Computed values

With DFT (r2SCAN), we obtain for CsInBr3 [Imm2] (-3% biaxial strain in the (001) plane) a lattice constant a of 9.047 Å, a lattice constant b of 14.34 Å, a lattice constant c of 6.625 Å, a density of 3.766 g/cm³, a mean distance to the nearest neighbour of 2.782 Å and a shortest distance from Cs to its first shell of neighbours of 3.586 Å.